Simulation summary

A surface Al atom (bonded to 3 O, and to O of the adsorbate; 0.2 Å above the adsorbate-free surface's top heavy atom; one of 3 alike) beside intact adsorbed dicobalt hexacarbonyl tert-butylacetylene on pristine α-Al<sub>2</sub>O<sub>3</sub>(0001) (θ = 0.73 nm⁻²) was studied in r2SCAN+rVV10 (remark: a bond of the surface opens), where its shortest Al–O bond equals 1.70 Å, its maximum Al–O bond length equals 1.71 Å and its substrate–adsorbate bond distance d(Al–O) equals 2.04 Å.